Simulation summary

When AgCuRu [P3m1] (cell parameters taken from AgCuAl) is calculated with GGA-PBEsol, the electronic density of states near the Fermi level (within about 0.2 eV) is 1.021 states/eV per atom, the mean Fermi velocity ⟨vF⟩ is 3.526 10⁵ m/s, the direction-averaged Drude plasma frequency is 5.815 eV, the bare in-plane plasma frequency ωp,ab is 6.181 eV, the intraband plasma frequency ωp (E ∥ c) is 5.005 eV and the direction-averaged ρλ is 6.928 10⁻¹⁶ Ω m².